We ran r2SCAN on HSE06 geometries on Ga on Zr's site next to Si on Zr's site in monoclinic ZrO2 (P21/c) (charge 0, spin 1/2, about C1 symmetry, nucleus: Zr with 7 O at 2.04 to 2.36 Å, 2.16 Å from the atom with the most spin) (remark: a lower, rearranged state exists; the isotropic part lacks core polarization; in a test radical the isotropic part was over 25% off the all-electron value) and found that its Zr-91 spin-dipolar hyperfine constant A_dip (A∥ = A_iso + 2A_dip) is -0.44 MHz.